First-principles data

Y₃Pd₂Sn₇ (space group R3̄m) was studied in BLYP, where its density of states within about 0.4 eV of the Fermi level equals 0.606 states/eV per atom.